Computed values

bare Ru(0001) surface, RuO4 adsorbed on a full inhibitor layer of 3-hexyne (bound by hexyne → C6H9* + ½ H2; 3.2 per nm²), less one molecule per cell,, cell footprint 1.57 nm² by r2SCAN+rVV10 => shortest distance from the molecule's O to the surface's Ru 2.08 Å, height of the precursor's Ru above the undisturbed layer's top heavy atom -1.3 Å, net Bader charge of the adsorbed molecule -1.99 e